Computed values

compound; case; method; result
gaseous ZrC16H34N4Si2, the monomer of Zr2(C12H22N2Si2)2(NMe2)4; from the crystal with space group C2/c, Z = 2 per primitive cell; rev-vdW-DF2; magnitude of the molecular dipole 1.73 D
gaseous Mo(SiH2I)I3; -; ωB97X-D3(BJ); electric dipole magnitude 2.61 D
gaseous WO(CH3)2F2; -; ωB97X-D3(BJ); electric dipole magnitude 2.06 D
gaseous Fe(C15H19)2 (C15H19 has SMILES CC(C)c1c[c-](C(C)C)c2ccccc12); from the crystal with space group P21/c, Z = 4 per primitive cell; rev-vdW-DF2; "magnitude of the molecular dipole 0.46 D; average Fe-C bond distance 2.065 Å"
gaseous SiH2ISiCl3; -; ωB97X-D3(BJ); electric dipole magnitude 1.24 D
gaseous Hf(CH3)4; -; ωB97X-D3(BJ); electric dipole magnitude 0.01 D
gaseous SiHCl2SiF3; -; ωB97X-D3(BJ); electric dipole magnitude 1.42 D
gaseous Pt(SiCl2CH3)(CH3)2Cp; -; ωB97X-D3(BJ); electric dipole magnitude 3.05 D